First-principles data

Na4H4TeSSe2 (Cm) by DFT-HSE06 -> effective mass of electrons 0.30 m_0
Sb4Te4SeS3 (P1) by PET-OMAD-S+D3(BJ) (machine-learned potential) -> Voigt–Reuss–Hill shear modulus 17.84 GPa, VRH Young's modulus 46.94 GPa, highest zone-center phonon frequency of the computed cell 304.0 cm-1, Voigt-Reuss-Hill Poisson ratio ν_VRH 0.315, polycrystalline longitudinal sound velocity 3.228 km/s, vt (polycrystal) 1.677 km/s
Sr2P (I4_1/amd) by DFT-r2SCAN -> V/N 41.1 Å³/atom
delafossite YCuO2 (R-3m), [11-20], [1-100] shear strain component = +1.5% by HSEsol -> computed band gap Eg 3.86 eV [observed: unstrained YCuO2 (phase not stated): optical gap 3.5 eV]